DFT results

With r2SCAN+rVV10, we obtain for one CO2 molecule in low-density amorphous form of SiO$_{2}$ (at one cell's bottleneck, in a ring of 9 Si and 9 O atoms, centred 2.81 Å from the nearest atom of the undisturbed glass, closest contact O to O 2.72 Å, at the transition state) (remark: the glass is a bond-switching model) an ω$_{harm}$ of the guest (7th highest mode, fixed host) of 80 cm⁻¹ and an ω$_{harm}$ of the guest (8th highest mode, fixed host) of 70 cm⁻¹.